We ran r²SCAN with HSE06 band edges on the Zn<sub>i</sub> defect in fluorite calcium fluoride (remark: a lower state may be missing; a further charge may be stable) and found that its highest stable charge is 2 e and its lowest stable charge is -2 e.